HSE06 on r2SCAN geometries predicts that an O atom (bonded to 2 In and 1 Ga at 1.86 to 2.10 Å) in amorphous In-Ga-Zn-O (In:Ga:Zn = 4:2:3) (quenched sample no. 3, free of defects) (remark: such values missed their lab check; a learned potential made the glass) has a quadrupole coupling C_Q of ¹⁷O of 6.60 MHz.
LAK on r2SCAN geometries predicts that an O atom (bonded to 1 Ga and 3 Zn; 3.58 Å from the defect) at an O vacancy (charge +2; the missing O was bonded to 1 In and 2 Zn; nearest metals In at 2.3 Å, Zn at 2.6 Å, Zn at 2.9 Å, Zn at 2.9 Å and Zn at 3.1 Å) in amorphous In-Ga-Zn oxide (In:Ga:Zn = 1:3:6) (remark: such values missed their lab check; a learned potential made the glass) has a quadrupole coupling C_Q of ¹⁷O of -2.23 MHz.
r2SCAN with semicore states gives an O atom (bonded to 2 Ga and 1 Zn at 1.86 to 1.95 Å) in low-density non-crystalline InGaZnO4 (mass density 4.75 g/cm³) (quenched sample no. 6, free of defects) (remark: such values missed their lab check; a learned potential made the glass) a quadrupole coupling C_Q of ¹⁷O of 5.76 MHz.
LAK on r2SCAN geometries predicts that an O atom (bonded to 2 In, 1 Ga and 1 Zn; to 2 In and 1 Ga without the defect; 2.40 Å from the defect) at interstitial H (charge -1; as H on metal; nearest metals Ga at 1.8 Å, In at 2.0 Å, Zn at 2.5 Å, In at 3.1 Å and Ga at 3.2 Å) in amorphous In-Ga-Zn-O (In:Ga:Zn = 2:1:1) (remark: such values missed their lab check; a learned potential made the glass; usually not the lowest form at this charge) has a quadrupole coupling C_Q of ¹⁷O of -2.78 MHz.
r²SCAN predicts that an O atom (bonded to 4 In; to 3 In without the defect; 2.94 Å from the defect) at interstitial H (charge -1; as a hydroxyl; nearest metals In at 2.6 Å, In at 2.7 Å, In at 2.7 Å, Zn at 2.9 Å and Zn at 3.1 Å) in amorphous InZnO_x (In/Zn = 1/1) (remark: such values missed their lab check; a learned potential made the glass; metals trap two of the electrons, and in HSE06 such forms are almost never as stable as charge +1; includes a lasting rearrangement of the glass) has a quadrupole coupling C_Q of ¹⁷O of -2.65 MHz and a field-gradient asymmetry η of 0.36.
r²SCAN predicts that an O atom (neighbours Ga at 1.86 Å (which has 4 O), In at 2.12 Å (5 O), In at 2.37 Å (6 O); 2.2 Å from the defect) at an O vacancy (charge +2; the missing O was bonded to 2 In and 1 Ga; nearest metals Ga at 1.9 Å, In at 2.2 Å, In at 2.2 Å, In at 3.4 Å and In at 3.8 Å) in amorphous In-Ga-Zn-O (In:Ga:Zn = 3:1:1) (remark: such values missed their lab check; a learned potential made the glass; includes a lasting rearrangement of the glass) has a quadrupole coupling C_Q of ¹⁷O of 4.90 MHz and a field-gradient asymmetry η of 0.56.
LAK on r2SCAN geometries predicts that an O atom (bonded to 1 In, 1 Ga and 1 Zn; 3.04 Å from the defect) at an O vacancy (charge +2; the missing O was bonded to 2 In and 1 Ga; nearest metals In at 2.3 Å, In at 2.4 Å, Ga at 2.6 Å, Zn at 3.4 Å and Ga at 3.5 Å) in amorphous In-Ga-Zn-O (In:Ga:Zn = 3:1:2) (remark: such values missed their lab check; a learned potential made the glass) has a quadrupole coupling C_Q of ¹⁷O of 4.70 MHz.
HSE06 on r2SCAN geometries gives an O atom (neighbours Ga at 1.84 Å (which has 4 O), Ga at 1.88 Å (5 O), In at 2.24 Å (5 O); 3.86 Å from the defect) at an O vacancy (charge +2; the missing O was bonded to 2 In and 1 Ga; nearest metals In at 2.1 Å, In at 2.7 Å, Ga at 3.0 Å, Ga at 3.1 Å and Ga at 3.2 Å) in amorphous InGaO_x (In/Ga = 1/1) (remark: such values missed their lab check; a learned potential made the glass; includes a lasting rearrangement of the glass) a quadrupole coupling C_Q of ¹⁷O of -3.88 MHz and a field-gradient asymmetry η of 0.64.
LAK on r2SCAN geometries gives an O atom (bonded to 4 Zn; 3.61 Å from the defect) (the lower in coupling of 2 such) at interstitial H (charge +1; as a hydroxyl; nearest metals Zn at 2.3 Å, Zn at 2.4 Å, Zn at 2.4 Å, Zn at 2.6 Å and Zn at 2.7 Å) in amorphous In-Ga-Zn-O (In:Ga:Zn = 1:1:4) (remark: such values missed their lab check; a learned potential made the glass; includes a lasting rearrangement of the glass) a quadrupole coupling C_Q of ¹⁷O of -1.07 MHz.
LAK on r2SCAN geometries predicts that an O atom (bonded to 2 Ga; 3.15 Å from the defect) at an O vacancy (charge 0; the missing O was bonded to 4 Ga; nearest metals Ga at 1.5 Å, Ga at 1.8 Å, Ga at 2.3 Å, Ga at 2.3 Å and Ga at 3.4 Å) in amorphous Ga2O3 (remark: such values missed their lab check; a learned potential made the glass) has a quadrupole coupling C_Q of ¹⁷O of -5.73 MHz.
HSE06 on r2SCAN geometries predicts that an O atom (bonded to 2 Ga and 1 Zn; 3.78 Å from the defect) at interstitial H (charge -1; as a hydroxyl; nearest metals Zn at 2.4 Å, In at 2.7 Å, In at 2.8 Å, Ga at 2.8 Å and Ga at 3.0 Å) in amorphous In-Ga-Zn-O (In:Ga:Zn = 1:3:2) (remark: such values missed their lab check; a learned potential made the glass; it may ionize in a larger cell; metals trap two of the electrons, and in HSE06 such forms are almost never as stable as charge +1) has a quadrupole coupling C_Q of ¹⁷O of 5.13 MHz.
r²SCAN gives an O atom (bonded to 2 In and 1 Ga; 3.49 Å from the defect) at an O vacancy holding one H (charge +1; as H on metal; the missing O was bonded to 1 In and 2 Ga; nearest metals Ga at 1.9 Å, Ga at 2.0 Å, In at 2.3 Å, In at 3.3 Å and Ga at 3.5 Å) in amorphous InGaO_x (In/Ga = 1/2) (remark: such values missed their lab check; a learned potential made the glass) a quadrupole coupling C_Q of ¹⁷O of 5.64 MHz and a field-gradient asymmetry η of 0.74.
LAK on r2SCAN geometries gives an O atom (bonded to 1 Ga and 2 Zn; 2.77 Å from the defect) at an O vacancy (charge +2; the missing O was bonded to 2 Ga and 2 Zn; nearest metals Ga at 1.8 Å, Ga at 2.4 Å, Zn at 2.5 Å, Zn at 2.8 Å and Zn at 2.8 Å) in amorphous GaZnO_x (Ga/Zn = 1/1) (remark: such values missed their lab check; a learned potential made the glass; includes a lasting rearrangement of the glass) a quadrupole coupling C_Q of ¹⁷O of 4.87 MHz.
LAK on r2SCAN geometries gives an O atom (bonded to 3 In and 1 Zn at 2.01 to 2.36 Å) in amorphous In-Ga-Zn-O (In:Ga:Zn = 2:1:3) (quenched sample no. 1, free of defects) (remark: such values missed their lab check; a learned potential made the glass) a quadrupole coupling C_Q of ¹⁷O of 1.83 MHz.
r2SCAN with semicore states gives an O atom (bonded to 3 In at 2.06 to 2.11 Å) in amorphous In-Ga-Zn oxide (In:Ga:Zn = 4:1:1) (defect-free, quenched sample 3) (remark: such values missed their lab check; a learned potential made the glass) a quadrupole coupling C_Q of ¹⁷O of 4.45 MHz.
r²SCAN gives an O atom (bonded to 2 Ga and 2 Zn; 3.05 Å from the defect) at interstitial H (charge -1; as a hydroxyl; nearest metals Ga at 2.3 Å, Zn at 2.4 Å, Ga at 2.7 Å, Ga at 2.8 Å and Zn at 2.9 Å) in amorphous GaZnO_x (Ga/Zn = 1/2) (remark: such values missed their lab check; a learned potential made the glass; metals trap two of the electrons, and in HSE06 such forms are almost never as stable as charge +1; the sign means little, as η is near 1) a quadrupole coupling C_Q of ¹⁷O of 3.71 MHz and a field-gradient asymmetry η of 0.92.